Simulation summary

At the HSE level, Mg2Co3As (R-3m, #166) (remark: doubtful: the run may have ended in a false, metastable or unconverged electronic or spin state; without LO-TO splitting) shows a maximum zone-center phonon frequency (no LO-TO splitting) of 332 1/cm.
According to GGA-PBEsol, HfTiRu2 (Fm-3m) (+2.4% biaxial strain in the (001) plane) (remark: without LO-TO splitting) has a maximum zone-center phonon frequency (no LO-TO splitting) of 242 1/cm.
According to GGA-PBEsol, TaNbN2 (Cmc21, #36) (remark: without LO-TO splitting) has a maximum zone-center phonon frequency (no LO-TO splitting) of 583 1/cm.
According to r²SCAN, LaYO4 (P1, #1) (remark: without LO-TO splitting) has a maximum zone-center phonon frequency (no LO-TO splitting) of 844 1/cm.
At the SevenNet-0 (machine-learned potential) level, Sr2CaAl3 (P4/mmm, #123) (remark: without LO-TO splitting) shows a maximum zone-center phonon frequency (no LO-TO splitting) of 211 1/cm.
At the PBEsol+D3 level, NaSrP (F-43m, #216) (remark: without LO-TO splitting) shows a maximum zone-center phonon frequency (no LO-TO splitting) of 214 1/cm.
At the HSE level, SrAgGaGe2 (I-4m2, #119) (remark: without LO-TO splitting) shows a maximum zone-center phonon frequency (no LO-TO splitting) of 236 1/cm.
According to GGA-PBEsol, MgP2O6 (C2/m, #12) (remark: without LO-TO splitting) has a maximum zone-center phonon frequency (no LO-TO splitting) of 1260 1/cm.